Simulation summary

Calculations on Cu2Zr7O16 (space group Fddd) with r²SCAN yield a formation energy of -3.17 eV per atom. With r²SCAN, we obtain for Ni6ScSi4 (space group P-6m2, hexagonal) a formation energy of -0.67 eV per atom. With r2SCAN+U, we obtain for TaCu7LaBa16Te7O48 (space group P4/mmm, tetragonal) a formation energy of -2.25 eV per atom. Calculations on Sn2Pt15Ta2Tm (space group I4/mmm, tetragonal) with r²SCAN yield a formation energy of -0.70 eV per atom. Calculations on BeScAlO4 (space group Pnma) with r²SCAN yield a formation energy of -3.29 eV per atom. Calculations on Lu2Zr2O7 (space group C2/m) with r²SCAN yield a formation energy of -3.68 eV per atom. Experiment gives NbS2 (phase not stated) a formation enthalpy of -1.23 eV/atom (298.15 K). With r2SCAN+D4, we obtain for 3R-NbS2 a formation energy of -1.23 eV per atom. With r²SCAN, we obtain for MgSeO4·2H2O (space group R3, rhombohedral) a formation energy of -1.29 eV per atom. With r²SCAN, we obtain for AlSiP (space group R3m, rhombohedral) a formation energy of -0.44 eV per atom. Calculations on GaMgCuSrSe4 (space group I-4, tetragonal) with r²SCAN yield a formation energy of -1.16 eV per atom. With r²SCAN, we obtain for OsSrBaLiO6 (space group F-43m, cubic) a formation energy of -2.25 eV per atom. With r²SCAN, we obtain for UV30C30H (space group R-3, rhombohedral) a formation energy of -0.52 eV per atom. Calculations on Hf16Ta4TlC16Sb8 (space group C2/m) with r2SCAN+rVV10 yield a formation energy of -0.85 eV per atom. When Zn2SiO4 (R-3) is measured, the formation enthalpy is -1636.7 kJ/mol (298 K). Calculations on Zn2SiO4 (space group I-42d) with r²SCAN yield a formation energy of -2.25 eV per atom. With r²SCAN, we obtain for TcZr2Y12CaO24 (space group R-3, rhombohedral) a formation energy of -3.62 eV per atom. With r2SCAN+rVV10, we obtain for PbCaS2 (space group I4_1/amd, tetragonal) a formation energy of -1.56 eV per atom. With r²SCAN, we obtain for Zr10KO2N9 (space group P-3m1, trigonal) a formation energy of -2.09 eV per atom. With r²SCAN, we obtain for Ir3Bi2Te9 (space group Cmcm, orthorhombic) a formation energy of -0.20 eV per atom. With GGA-PBEsol, we obtain for Sn2Ta2Ti7C6As2 (space group P2/m, monoclinic) a formation energy of -0.82 eV per atom. Calculations on UNiBaKO6 (space group P4/nmm, tetragonal) with r²SCAN yield a formation energy of -2.58 eV per atom. Calculations on In3Ir3As4 (space group Im-3m, cubic) with r2SCAN+rVV10 yield a formation energy of -0.29 eV per atom. Calculations on Ba2CaB2N4 (space group R-3m) with HSE yield a formation energy of -1.10 eV per atom. With r2SCAN+rVV10, we obtain for Sc18Cs2S21 (space group P-62m, hexagonal) a formation energy of -2.12 eV per atom. With r2SCAN+rVV10, we obtain for SiNF (space group R3m) a formation energy of -2.11 eV per atom. Calculations on Ag3Ni2Mn (space group Fd-3m, cubic) with r²SCAN yield a formation energy of 0.05 eV per atom. With r²SCAN, we obtain for OsTi7Hf24O64 (space group Cm, monoclinic) a formation energy of -3.57 eV per atom. Experimentally, V2O5 (Pmmn) has a formation enthalpy of -1600 kJ/mol (298 K). With r²SCAN, we obtain for V2O5 (space group Cc, monoclinic) a formation energy of -2.46 eV per atom. When LiTaO3 (hexagonal, R3c) is measured, the formation enthalpy is -1419.2 kJ/mol (298 K). Calculations on ilmenite-type LiTaO3 (space group R-3) with r²SCAN yield a formation energy of -2.89 eV per atom. With vdW-DF3-opt2, we obtain for ordered Ba2Zr0.75Ti0.25Se0.5S3.5 (space group P4mm, tetragonal) a formation energy of -1.99 eV per atom. Calculations on Ga3Ni13Ho6C (space group R-3m, rhombohedral) (no spin) with r²SCAN yield a formation energy of -0.53 eV per atom. With r2SCAN+rVV10, we obtain for Cs3SiB11H2 (space group I4mm, tetragonal) a formation energy of -0.17 eV per atom. Calculations on AlNiLiBr6 (space group P312, trigonal) with r²SCAN yield a formation energy of -1.14 eV per atom.